Relaxed structures from a DFT study of interstitial H at the Cd core of the 30° Shockley partial in CdTe (F-43m)

They can include metastable forms and reference structures, such as a clean host or a free molecule. Learned potentials proposed many of the starting structures, and made any amorphous part.

The defect in the dipole's cell (Cd288HTe288, charge +1), relaxed in r2SCAN:
577
Lattice="24.8616 -22.7179 1.0841 23.4425 22.7179 -1.3517 0 0 18.5481" pbc="T T T"
Te 14.411 10.807 -0.657
Cd 33.18 11.875 -0.666
Te 30.521 10.889 -0.551
Te 19.816 7.055 -0.49
Te 27.889 7.091 -0.455
Cd 30.543 8.066 -0.529
Te 22.482 10.844 -0.487
Cd 17.1 11.752 -0.548
Cd 25.158 11.803 -0.488
Te 17.134 14.616 -0.542
Te 25.175 14.641 -0.463
Cd 19.83 15.555 -0.47
Cd 27.854 15.613 -0.506
Cd 27.955 4.263 -0.359
Cd 22.491 7.999 -0.449
Te 19.883 18.406 -0.388
Te 27.897 18.445 -0.421
Cd 22.581 19.372 -0.371
Te 30.873 -0.483 -0.125
Cd 17.448 0.368 -0.055
Cd 25.516 0.474 -0.138
Cd 33.489 0.526 -0.127
Te 20.355 -4.25 0.126
Cd 23.009 -3.308 0.059
Cd 31.08 -3.307 0.137
Te 36.625 -4.2 0.207
Te 33.931 -8.052 0.257
Te 17.764 -8.036 0.344
Cd 36.615 -7.07 0.341
Cd 15.044 -3.249 0.342
Cd 12.417 -7.076 0.613
Cd 39.344 -3.374 0.611
Te 9.739 -8.031 0.731
Te 12.4 -4.281 0.69
Cd 7.137 -3.284 0.848
Te 39.592 -0.5 0.907
Te 47.587 -0.5 0.856
Cd 44.945 0.47 0.918
Te 7.232 -0.451 0.963
Cd 4.597 0.495 1.088
Te 4.871 3.33 1.327
Cd 7.594 4.238 1.34
Cd 39.952 4.385 1.327
Te 7.656 7.097 1.446
Te 39.927 7.184 1.408
Cd 37.236 0.767 1.57
Te 13.127 3.165 1.626
Te 37.251 3.519 1.64
Cd 10.372 7.96 1.564
Cd 34.538 8.138 1.628
Te 34.533 10.945 1.644
Cd 13.077 11.785 1.647
Te 15.77 7.029 1.74
Cd 15.783 4.158 1.787
Te 31.902 7.12 1.787
Cd 18.45 7.969 1.823
Te 18.448 10.829 1.777
Te 26.507 10.868 1.829
Cd 21.132 11.773 1.829
Cd 29.176 11.836 1.772
Te 21.161 14.622 1.849
Te 29.183 14.663 1.805
Te 21.268 3.301 1.935
Cd 31.936 4.303 1.869
Te 23.862 7.08 1.875
Cd 26.528 8.034 1.86
Cd 23.846 15.581 1.859
Te 23.897 18.423 1.941
Cd 26.584 19.399 1.906
Cd 13.606 0.291 1.995
Te 29.31 3.306 1.969
Cd 23.93 4.242 1.968
Te 26.874 -0.487 2.189
Te 34.872 -0.497 2.202
Cd 21.508 0.474 2.171
Cd 29.513 0.487 2.181
Te 18.874 -0.487 2.257
Cd 24.399 -18.447 2.443
Te 24.378 -4.255 2.381
Te 32.496 -4.263 2.44
Cd 27.04 -3.318 2.373
Te 21.713 -19.42 2.515
Te 24.469 -15.609 2.529
Cd 27.154 -14.663 2.505
Te 27.169 -11.818 2.527
Te 21.777 -8.028 2.542
Te 29.849 -8.037 2.491
Cd 24.442 -7.086 2.486
Cd 35.184 -3.359 2.49
Cd 19.005 -3.31 2.451
Cd 19.173 -14.614 2.624
Te 35.253 -11.88 2.631
Cd 21.816 -10.854 2.569
Cd 29.846 -10.886 2.558
Cd 32.529 -7.121 2.558
Te 16.37 -4.287 2.626
Te 19.143 -11.798 2.666
Te 37.953 -8.057 2.658
Cd 16.417 -7.095 2.67
Cd 13.772 -10.847 2.848
Te 13.753 -8.039 2.914
Cd 40.655 -7.153 2.852
Te 40.701 -4.288 2.926
Cd 43.42 -3.366 3.015
Cd 11.125 -3.283 3.036
Cd 8.414 -7.075 3.058
Te 8.441 -4.258 3.147
Te 43.592 -0.517 3.224
Cd 40.985 0.519 3.234
Te 11.192 -0.478 3.329
Cd 8.582 0.525 3.262
Te 3.264 -0.476 3.398
Cd 0.619 0.479 3.45
Te 41.183 3.32 3.627
Te 8.953 3.337 3.663
Cd 38.588 8.125 3.74
Cd 11.722 4.162 3.869
Te 11.708 7.036 3.899
Te 35.902 7.218 3.937
Cd 35.855 4.427 3.972
Te 14.411 10.825 3.976
Cd 33.181 11.878 3.971
Te 17.217 3.278 4.147
Cd 14.405 7.945 4.051
Cd 30.544 8.068 4.108
Te 30.522 10.89 4.086
Cd 17.098 11.761 4.089
Cd 25.16 11.805 4.15
Te 17.129 14.623 4.087
Cd 27.857 15.614 4.131
Te 33.286 3.326 4.196
Cd 19.884 4.218 4.244
Te 19.823 7.067 4.154
Te 27.888 7.097 4.181
Cd 22.499 8.006 4.191
Te 22.483 10.849 4.15
Te 25.179 14.643 4.173
Cd 19.825 15.557 4.166
Te 19.881 18.408 4.247
Te 27.899 18.447 4.213
Te 25.305 3.302 4.298
Cd 27.952 4.27 4.277
Cd 22.58 19.372 4.266
Te 14.909 -0.509 4.504
Te 22.872 -0.479 4.5
Te 30.875 -0.502 4.505
Cd 25.516 0.475 4.495
Cd 33.483 0.526 4.508
Cd 17.528 0.466 4.581
Cd 28.407 -18.451 4.734
Te 28.419 -4.26 4.698
Cd 23.017 -3.307 4.694
Cd 31.092 -3.338 4.738
Te 25.709 -19.405 4.755
Cd 20.428 -18.433 4.84
Te 28.487 -15.604 4.818
Cd 31.184 -14.685 4.849
Cd 25.82 -10.873 4.842
Te 25.803 -8.034 4.803
Cd 28.473 -7.1 4.799
Te 20.367 -4.26 4.769
Te 36.623 -4.208 4.838
Te 20.468 -15.606 4.933
Cd 23.148 -14.65 4.852
Te 23.146 -11.816 4.884
Te 31.216 -11.826 4.861
Cd 33.914 -10.927 4.945
Te 33.924 -8.055 4.863
Cd 20.424 -7.083 4.863
Cd 15.029 -3.288 4.945
Cd 17.8 -10.856 4.994
Te 17.766 -8.042 4.984
Cd 36.604 -7.09 4.955
Te 15.121 -11.785 5.154
Cd 39.335 -3.378 5.244
Cd 12.42 -7.084 5.25
Te 9.738 -8.027 5.369
Te 12.396 -4.28 5.351
Cd 7.141 -3.289 5.476
Te 39.59 -0.503 5.544
Te 47.582 -0.501 5.493
Te 7.249 -0.453 5.587
Cd 44.94 0.469 5.554
Cd 4.612 0.496 5.721
Cd 12.495 0.29 5.829
Te 4.882 3.33 5.962
Cd 7.611 4.233 5.993
Cd 39.953 4.383 5.961
Te 39.927 7.182 6.044
Te 7.662 7.093 6.083
Cd 37.235 0.767 6.204
Te 13.04 3.16 6.185
Cd 10.381 7.943 6.232
Te 37.251 3.518 6.277
Cd 34.537 8.139 6.265
Te 34.533 10.945 6.28
Cd 13.072 11.791 6.277
Cd 15.749 4.065 6.442
Te 15.746 6.967 6.374
Te 31.901 7.122 6.424
Te 18.439 10.81 6.409
Cd 29.177 11.834 6.41
Te 29.181 14.661 6.443
Cd 31.935 4.304 6.506
Te 23.866 7.08 6.514
Cd 18.417 7.944 6.46
Cd 26.532 8.034 6.501
Te 26.507 10.867 6.467
Cd 21.122 11.763 6.466
Te 21.159 14.614 6.481
Cd 23.844 15.578 6.495
Cd 26.587 19.397 6.542
Te 21.277 3.3 6.578
Te 29.309 3.306 6.601
Cd 23.938 4.243 6.608
Te 23.899 18.42 6.577
Te 26.871 -0.485 6.825
Te 34.871 -0.497 6.836
Cd 21.52 0.471 6.807
Cd 29.51 0.486 6.799
Te 18.887 -0.481 6.891
Te 24.378 -4.254 7.02
Cd 27.039 -3.317 7.002
Cd 24.396 -18.447 7.078
Cd 27.151 -14.663 7.133
Te 29.846 -8.035 7.122
Cd 24.438 -7.086 7.112
Cd 32.526 -7.117 7.14
Te 32.493 -4.26 7.067
Cd 35.182 -3.36 7.112
Cd 18.991 -3.308 7.072
Te 21.71 -19.421 7.15
Te 24.467 -15.61 7.164
Te 27.167 -11.818 7.158
Cd 21.816 -10.854 7.207
Cd 29.843 -10.884 7.154
Te 21.774 -8.029 7.182
Cd 19.173 -14.615 7.26
Te 35.255 -11.89 7.271
Te 19.143 -11.8 7.306
Te 37.951 -8.052 7.286
Cd 16.419 -7.08 7.301
Te 16.359 -4.276 7.26
Cd 13.772 -10.843 7.485
Cd 40.654 -7.152 7.482
Te 13.756 -8.036 7.553
Te 40.699 -4.287 7.56
Cd 43.419 -3.365 7.65
Cd 8.41 -7.076 7.699
Cd 11.085 -3.218 7.668
Te 8.427 -4.261 7.786
Te 43.59 -0.517 7.862
Cd 8.644 0.419 7.902
Cd 40.983 0.519 7.867
Te 3.27 -0.477 8.028
Cd 0.623 0.476 8.082
Te 11.235 -0.485 8.161
Te 8.931 3.279 8.313
Te 41.181 3.319 8.263
Cd 38.589 8.127 8.375
Cd 11.707 4.004 8.525
Te 11.724 6.932 8.534
Cd 35.857 4.428 8.608
Te 35.903 7.22 8.574
Te 14.406 10.812 8.602
Cd 33.181 11.875 8.609
Cd 14.393 7.929 8.67
Cd 30.544 8.066 8.746
Te 30.521 10.889 8.724
Cd 17.097 11.752 8.718
Te 17.136 14.617 8.712
Te 17.204 3.226 8.79
Te 33.288 3.328 8.832
Te 19.816 7.055 8.784
Te 27.889 7.091 8.821
Cd 22.492 7.999 8.825
Te 22.482 10.844 8.785
Cd 25.159 11.803 8.786
Te 25.175 14.642 8.811
Cd 19.831 15.556 8.798
Cd 27.854 15.613 8.768
Te 25.307 3.3 8.938
Cd 19.855 4.203 8.872
Cd 27.956 4.262 8.917
Te 19.882 18.406 8.881
Te 27.897 18.446 8.853
Cd 22.581 19.372 8.9
Te 14.865 -0.554 8.961
Te 22.87 -0.479 9.143
Te 30.871 -0.478 9.135
Cd 25.516 0.474 9.133
Cd 33.489 0.528 9.141
Cd 17.45 0.369 9.218
Te 28.415 -4.259 9.331
Cd 23.01 -3.308 9.331
Cd 31.075 -3.304 9.341
Te 25.707 -19.406 9.39
Cd 28.405 -18.457 9.364
Te 25.788 -8.038 9.436
Cd 28.449 -7.1 9.411
Te 20.356 -4.251 9.401
Cd 20.427 -18.435 9.477
Te 28.48 -15.608 9.45
Cd 23.146 -14.652 9.487
Cd 31.177 -14.703 9.476
Te 23.149 -11.819 9.521
Te 31.198 -11.838 9.473
Cd 25.823 -10.877 9.476
Cd 33.869 -10.915 9.533
Te 33.933 -8.048 9.458
Cd 20.423 -7.073 9.502
Te 36.625 -4.198 9.47
Te 20.467 -15.608 9.569
Cd 17.799 -10.85 9.63
Te 17.764 -8.035 9.619
Cd 36.616 -7.068 9.576
Cd 15.045 -3.246 9.617
Te 15.122 -11.783 9.791
Cd 12.418 -7.074 9.888
Cd 39.344 -3.374 9.88
Te 9.74 -8.031 10.005
Te 12.402 -4.279 9.964
Cd 7.137 -3.285 10.121
Te 47.586 -0.501 10.127
Te 7.232 -0.451 10.237
Te 39.592 -0.501 10.182
Cd 44.944 0.469 10.189
Cd 4.598 0.496 10.36
Te 4.872 3.333 10.599
Cd 7.595 4.245 10.612
Cd 39.951 4.385 10.595
Te 7.657 7.111 10.721
Te 39.927 7.183 10.68
Cd 37.235 0.766 10.843
Cd 10.39 7.937 10.8
Te 13.122 3.174 10.894
Te 37.25 3.517 10.914
Cd 34.538 8.137 10.903
Te 34.533 10.944 10.918
Cd 13.129 11.777 10.931
Te 15.769 7.028 11.006
Te 18.451 10.83 11.043
Cd 29.176 11.836 11.047
Cd 15.783 4.156 11.057
Cd 31.936 4.303 11.144
Te 31.902 7.12 11.061
Cd 18.45 7.969 11.095
Cd 26.528 8.033 11.136
Te 26.506 10.867 11.103
Cd 21.135 11.774 11.1
Te 21.159 14.624 11.12
Te 29.183 14.663 11.08
Cd 23.845 15.582 11.133
Te 21.268 3.301 11.209
Te 29.312 3.299 11.243
Cd 23.93 4.241 11.243
Te 23.861 7.079 11.15
Te 23.896 18.424 11.214
Cd 26.584 19.401 11.179
Cd 13.601 0.297 11.264
Cd 21.509 0.473 11.446
Te 18.874 -0.487 11.532
Te 26.875 -0.486 11.463
Te 34.869 -0.497 11.476
Cd 29.517 0.478 11.45
Cd 32.407 -7.062 11.589
Cd 27.038 -3.316 11.637
Cd 24.397 -18.449 11.714
Te 24.379 -4.255 11.655
Te 32.476 -4.218 11.681
Cd 35.19 -3.358 11.747
Cd 19.006 -3.309 11.727
Te 21.711 -19.421 11.787
Te 24.463 -15.611 11.801
Cd 27.147 -14.669 11.767
Te 27.166 -11.822 11.8
Cd 21.817 -10.854 11.842
Cd 29.843 -10.899 11.757
Te 21.777 -8.029 11.816
Te 29.795 -8.049 11.755
Cd 24.441 -7.086 11.754
Cd 19.172 -14.614 11.896
Te 35.278 -11.871 11.851
Te 19.144 -11.799 11.94
Te 37.976 -8.064 11.895
Cd 16.418 -7.093 11.945
Te 16.371 -4.285 11.901
Cd 13.772 -10.846 12.123
Cd 40.684 -7.151 12.112
Te 13.753 -8.038 12.189
Te 40.705 -4.287 12.197
Cd 8.413 -7.076 12.332
Cd 43.426 -3.365 12.285
Cd 11.124 -3.281 12.309
Te 8.441 -4.258 12.421
Te 43.594 -0.517 12.498
Cd 8.579 0.527 12.536
Cd 40.992 0.528 12.498
Te 11.189 -0.475 12.6
Te 3.264 -0.474 12.671
Cd 0.616 0.474 12.723
Te 8.949 3.342 12.937
Te 41.183 3.326 12.898
Cd 38.589 8.124 13.013
Cd 11.718 4.164 13.139
Cd 35.857 4.425 13.247
Te 11.699 7.045 13.171
Te 35.903 7.217 13.211
Te 14.436 10.806 13.249
Cd 33.181 11.877 13.246
Cd 14.409 7.918 13.325
Te 17.214 3.278 13.421
Te 19.82 7.067 13.427
Cd 30.544 8.067 13.382
Te 22.482 10.85 13.424
Te 30.522 10.89 13.36
Cd 17.124 11.763 13.363
Cd 25.16 11.805 13.423
Te 17.132 14.624 13.361
Te 25.176 14.643 13.448
Cd 19.831 15.559 13.44
Cd 27.855 15.614 13.405
Te 33.287 3.325 13.47
Cd 19.882 4.218 13.518
Te 27.889 7.093 13.455
Cd 22.497 8.006 13.465
Te 19.881 18.409 13.522
Te 27.897 18.447 13.487
Cd 22.581 19.371 13.541
Te 25.306 3.301 13.573
Cd 27.954 4.265 13.552
Te 14.906 -0.505 13.774
Te 22.873 -0.48 13.774
Te 30.877 -0.506 13.782
Cd 25.518 0.475 13.77
Cd 33.484 0.526 13.782
Cd 17.527 0.467 13.854
Te 25.702 -19.409 14.029
Cd 28.401 -18.468 14.008
Te 20.368 -4.26 14.044
Te 28.414 -4.253 13.974
Cd 23.018 -3.307 13.97
Cd 31.086 -3.34 14.019
Cd 20.429 -18.43 14.113
Te 28.46 -15.618 14.093
Cd 31.147 -14.724 14.122
Cd 23.147 -14.649 14.126
Te 31.144 -11.834 14.139
Cd 25.822 -10.872 14.117
Te 25.795 -8.034 14.079
Te 33.917 -7.659 14.106
Cd 20.427 -7.083 14.139
Cd 28.453 -7.083 14.079
H 33.894 -5.997 14.097
Te 36.653 -4.169 14.113
Te 20.468 -15.604 14.206
Te 23.149 -11.815 14.158
Cd 33.907 -11.661 14.246
Cd 36.827 -7.036 14.234
Cd 15.028 -3.284 14.219
Cd 17.8 -10.857 14.268
Te 17.768 -8.042 14.258
Te 15.122 -11.786 14.428
Cd 12.419 -7.083 14.525
Cd 39.374 -3.343 14.52
Te 9.738 -8.028 14.644
Te 12.395 -4.278 14.624
Cd 7.14 -3.29 14.75
Te 39.602 -0.48 14.819
Te 47.582 -0.501 14.768
Cd 44.941 0.471 14.828
Te 7.247 -0.454 14.859
Cd 4.61 0.495 14.997
Cd 12.492 0.293 15.099
Te 4.881 3.331 15.238
Cd 39.952 4.382 15.235
Cd 7.609 4.236 15.268
Te 39.927 7.181 15.318
Te 7.662 7.103 15.357
Cd 37.233 0.764 15.482
Te 13.035 3.163 15.456
Cd 10.404 7.885 15.55
Cd 34.537 8.138 15.539
Cd 13.131 11.778 15.547
Te 37.251 3.516 15.552
Te 34.533 10.944 15.554
Cd 15.748 4.058 15.718
Te 15.745 6.962 15.653
Te 31.901 7.12 15.698
Cd 18.417 7.942 15.735
Te 18.442 10.809 15.689
Te 26.506 10.867 15.74
Cd 21.125 11.764 15.742
Cd 29.176 11.834 15.683
Te 29.18 14.661 15.716
Cd 31.935 4.303 15.781
Te 23.865 7.08 15.787
Cd 26.531 8.034 15.773
Te 21.156 14.615 15.758
Cd 23.842 15.578 15.77
Cd 26.586 19.397 15.817
Te 21.275 3.3 15.851
Te 29.31 3.299 15.877
Cd 23.936 4.243 15.881
Te 23.897 18.421 15.852
Te 26.872 -0.486 16.101
Te 34.869 -0.502 16.111
Cd 21.519 0.471 16.081
Cd 29.515 0.478 16.083
Te 18.885 -0.48 16.164
Te 24.38 -4.254 16.296
Cd 18.99 -3.307 16.346
Cd 27.04 -3.315 16.29
Te 21.709 -19.419 16.425
Cd 24.395 -18.448 16.354
Te 24.462 -15.61 16.44
Cd 27.145 -14.666 16.42
Te 27.164 -11.82 16.436
Te 29.816 -8.047 16.402
Cd 24.441 -7.085 16.398
Te 32.482 -4.232 16.377
Cd 35.193 -3.363 16.404
Cd 19.173 -14.615 16.535
Cd 21.817 -10.854 16.482
Cd 29.839 -10.895 16.506
Te 21.777 -8.028 16.458
Te 16.358 -4.276 16.532
Te 35.292 -11.921 16.628
Te 19.144 -11.8 16.58
Te 37.972 -8.064 16.599
Cd 16.419 -7.08 16.574
Cd 32.44 -7.078 16.617
Cd 13.772 -10.844 16.758
Te 13.757 -8.037 16.826
Cd 40.681 -7.149 16.77
Te 40.705 -4.285 16.839
Cd 43.425 -3.364 16.928
Cd 11.086 -3.219 16.942
Cd 8.409 -7.076 16.972
Te 8.427 -4.261 17.06
Te 43.594 -0.516 17.138
Cd 8.641 0.419 17.174
Cd 40.992 0.527 17.151
Te 3.268 -0.477 17.303
Te 11.233 -0.485 17.431
Cd 0.622 0.477 17.358
Te 41.183 3.326 17.539
Te 8.929 3.277 17.585
Cd 38.59 8.126 17.65
Cd 11.708 3.989 17.808
Te 35.903 7.22 17.848
Cd 35.857 4.428 17.883
Te 11.727 6.916 17.852
Cd 14.393 7.924 17.952
Te 17.203 3.225 18.066
Te 33.288 3.325 18.106
Cd 19.854 4.202 18.146
Te 14.863 -0.557 18.235
Te 25.307 3.3 18.211
Te 22.87 -0.479 18.416
Cd 28.404 -18.457 18.642
Te 28.42 -4.26 18.614
Te 25.707 -19.406 18.665
Te 28.48 -15.607 18.729
Te 25.797 -8.036 18.717
Cd 28.463 -7.1 18.732
Cd 20.429 -18.432 18.754
Te 20.468 -15.606 18.845
Cd 23.148 -14.65 18.767
Cd 31.178 -14.703 18.762
Te 23.149 -11.817 18.796
Te 31.199 -11.839 18.793
Cd 25.823 -10.874 18.76
Cd 20.422 -7.073 18.777
Cd 17.799 -10.85 18.904
Cd 33.871 -10.918 18.895
Te 15.122 -11.784 19.064
